Computed values

compound; space group; system; theory; result; expt.
AgCo3Cu3; R3m; -; DFT (PBEsol); formation energy 0.1 eV/atom; -
Na2B2Se7; P-1; neutral Se vacancy (site 2 of 4), 44-atom cell, from the pure elements; hybrid DFT (HSE06); energy of formation 0.8 eV; -
BaPdSb2Zn; Cmme; Bi on the Sb site (Bi_Sb) (4-fold site), site fraction 1/12; hybrid DFT (HSE06); DOS near E_F (about ±0.4 eV) 0.223 states/eV per atom; -
ClKO2; Cmcm; -; evGW0@r2SCAN; "calculated max. energy gap near E_F 6.265 eV; calculated energy gap between occupied and unoccupied states 6.265 eV"; -
Pb2Se2SnTe; P-3m1; Cl on the Te site (Cl_Te), site fraction 1/4; DFT (r2SCAN); "a 4.393 Å; lattice constant c 10.85 Å; ⟨d_NN⟩ (dopant site, 6-fold coordination) 3.236 Å; atomic volume change ΔΩ/Ω_0 -0.782 %"; -
In3NiPd(10-10) surface; P-3m1; t_film = 11.5 Å; HISS; calculated band gap 0.0 eV; -
chalcopyrite GeMgP2; -; Ag on the Ge site (Ag_Ge), 25% Ag substitution; mTASK; "calculated max. energy gap near E_F 1.401 eV; calculated energy gap between occupied and unoccupied states 0.000 eV"; undoped GeMgP2 (sphalerite, F-43m): band gap 2.0 eV
CHf2Sn(11-20) surface; R3m; t_film = 6.6 Å; HSEsol; vacuum work function 3.7 eV; -